DFT results

Calculations on NiCoLa₂O₅ (P1̄) with r2SCAN (remark: doubtful: the cells may be in different spin or electronic states, so their differences needn't come from the stated change) yield an alloy formation enthalpy from the C2/c parent compounds La₂Ni₂O₅ and La₂Co₂O₅ of -2.221 meV atom⁻¹.